According to PW91, SbAs [R3m] (remark: doubtful: the cell and its end members may not have kept one structure) has a ΔH<sub>mix</sub> from the R-3m end members Sb and As of -11.05 meV/atom.
According to PET-OMat-S (machine-learned potential), SbAs<sub>3</sub> [No. 166] has a ΔH<sub>mix</sub> from the R-3m end members Sb and As of 15.87 meV/atom.